Simulation summary

Q: What does r2SCAN meta-GGA give for cubic IrMgNaH$_6$ (P$\bar{4}$3m)?
A: The electron effective mass is 0.53 m_e.

Task: estimate the r2SCAN meta-GGA result for hexagonal Al$_2$BaO$_4$ (P6$_3$22).
Answer: electron effective mass 0.47 m_e

Task: estimate the r2SCAN+rVV10 result for monoclinic C$_{11}$H$_{14}$O$_3$S$_2$ (P2$_1$).
Answer: electron effective mass 10.00 m_e

Q: What does r2SCAN meta-GGA give for trigonal V$_2$HfPbO$_8$ (P$\bar{3}$m1)?
A: The electron effective mass is 1.70 m_e.

Q: What does r2SCAN+rVV10 give for Rb3TlBr4 (I4/mmm)?
A: The electron effective mass is 0.63 m_e.

Q: What does r2SCAN meta-GGA give for orthorhombic Zr$_{24}$Y$_2$O$_{51}$ (Pmm2)?
A: The electron effective mass is 0.97 m_e.

Q: What does r2SCAN meta-GGA give for tetragonal NpBaKO$_4$ (I4mm)?
A: The electron effective mass is 3.60 m_e.

Q: What does r2SCAN meta-GGA give for orthorhombic AuCs$_3$Si$_4$ (Pmmn)?
A: The electron effective mass is 0.64 m_e.

Task: estimate the r2SCAN meta-GGA result for triclinic Ti$_3$TeO$_8$ (P1).
Answer: electron effective mass 4.70 m_e

Q: What does r2SCAN+U give for orthorhombic VZr$_{11}$O$_{24}$ (Pmm2)?
A: The electron effective mass is 5.70 m_e.

Q: What does r2SCAN+rVV10 give for monoclinic C$_{11}$H$_{11}$ClN$_2$O$_4$ (P2$_1$)?
A: The electron effective mass is 2.80 m_e.

Task: estimate the r2SCAN+rVV10 result for monoclinic UCr$_2$Rb$_2$S$_6$ (C2/m).
Answer: electron effective mass 1.10 m_e

Task: estimate the r2SCAN meta-GGA result for monoclinic Rh$_3$Ta$_2$MgSb$_3$ (Cc).
Answer: electron effective mass 0.81 m_e

Task: estimate the r2SCAN+rVV10 result for InGeTe3 (R-3).
Answer: electron effective mass 0.21 m_e

Q: What does r2SCAN meta-GGA give for trigonal Mo$_2$TlKO$_8$ (P$\bar{3}$m1)?
A: The electron effective mass is 7.90 m_e.

Task: estimate the r2SCAN+rVV10 result for NaPb2CeTe4 (P2/m).
Answer: electron effective mass 5.90 m_e

Task: estimate the r2SCAN meta-GGA result for monoclinic TcNa$_2$Cl$_2$F$_4$ (C2/m).
Answer: electron effective mass 10.00 m_e

Task: estimate the r2SCAN+rVV10 result for monoclinic C$_{20}$S$_2$F$_{14}$ (C2/m).
Answer: electron effective mass 2.10 m_e

Q: What does r2SCAN+U give for NaPbMnO4 (Imma)?
A: The electron effective mass is 0.42 m_e.

Q: What does r2SCAN meta-GGA give for monoclinic CaSbF$_5$ (C2/c)?
A: The electron effective mass is 2.80 m_e.

Q: What does r2SCAN+rVV10 give for monoclinic SnBaS$_2$ (Pm)?
A: The electron effective mass is 0.35 m_e.

Task: estimate the r2SCAN+rVV10 result for tetragonal Cd$_2$GeTe$_4$ (I$\bar{4}$).
Answer: electron effective mass 0.18 m_e

Q: What does r2SCAN meta-GGA give for cubic RuZrTe (F$\bar{4}$3m)?
A: The electron effective mass is 0.54 m_e.

Task: estimate the r2SCAN meta-GGA result for orthorhombic YRaLiO$_3$ (Cmcm).
Answer: electron effective mass 0.53 m_e